With PBEsol on HSE06 geometries, we obtain for the Ga-C pair (Ga<sub>Si</sub>–C<sub>Si</sub>) in 4H-silicon carbide in #186 (4H polytype, charge 0, spin 1/2, on the hexagonal site of Si and the quasi-cubic site of Si, about Cs symmetry, nucleus: Si with 4 C at 1.87 to 1.93 Å, 1.93 Å from the atom with the most spin, mean of 2 alike) (remark: the isotropic part lacks core polarization) an A<sub>iso</sub>(²⁹Si) of 13.4 MHz and an axial component b of the ²⁹Si hyperfine tensor (A∥ = a + 2b) of -0.91 MHz.
Calculations on the S-Pt pair (S<sub>Si</sub>–Pt<sub>Si</sub>) in Si (silicon) (charge -1, spin 1/2, about Cs symmetry, nucleus: Si with 4 Si at 2.36 to 2.39 Å, 4.03 Å from the atom with the most spin, mean of 2 alike) with r²SCAN on HSE06 geometries (remark: this charge is never the stable one; rough, as it's sensitive to the k-mesh; the isotropic part lacks core polarization) yield an A<sub>iso</sub>(²⁹Si) of -13.6 MHz and an axial component b of the ²⁹Si hyperfine tensor (A∥ = a + 2b) of -2.32 MHz.